{"formula": "B₂PAs", "sg": "I-42d, no. 122", "case": "uniaxially strained by -4.5% along [110], zero transverse strain", "xc": "r2SCAN+D3(BJ)", "remark": "without LO-TO splitting", "top zone-centre optical mode [cm-1]": 850}